DFT results

With PBEsol, we obtain for cubic NiAl (Pm3̄m) (under (112)[1̄1̄1] shear, all other stress components relaxed) a Cauchy shear stress at 42% shear strain of 8.26 GPa and a Cauchy shear stress at 45.5% shear strain of 8.15 GPa. With CCSD(T)//ωB97X-D3(BJ), we obtain for gaseous HCN (name: hydrogen cyanide) a vertical ionisation energy (VIE) of 13.85 eV and an AIE of 13.54 eV. With HSE06 on r2SCAN geometries, we obtain for O-site-doped In₂O₃ (Ia-3) with [F]/([F] + [O]) = 2.08% (9.5×10²⁰ cm⁻³) (periodically repeated neutral dopants, lattice constants fixed at the undoped r2SCAN values, no SOC) (remark: this method missed its lab check) a calculated host band gap change from the same number of free electrons alone (jellium countercharge, no dopant atoms) of -0.108 eV, an increase in the absorption threshold energy on adding the same number of electrons to the undoped host in jellium of 1.134 eV, a conductivity effective mass of the undoped host with an equal electron concentration in jellium of 0.368 m₀ and a Drude plasma frequency of the pristine host with the same electron concentration and a uniform compensating background of 1.89 eV. Calculations on the aqueous species Zn(H₂PO₂)(H₂O)₅⁺ (octahedral, singlet, ligand bound by 1 O; ligand, in any protonation state: hypophosphite) with ωB97M-V/SMD//B3LYP-D4 with 12 explicit outer waters yield a Σq_IAO(outer H2O) of 0.14 e.